DFT results

Task: estimate the r2SCAN+D4 result for Ge4As2Te (space group R-3m).
Answer: net magnetic moment 0.00 μB per atom

Q: What does r2SCAN give for InPt2Sm5 (space group I4/mcm) (remark: 4f moments left out)?
A: The net magnetic moment is 0.07 μB per atom.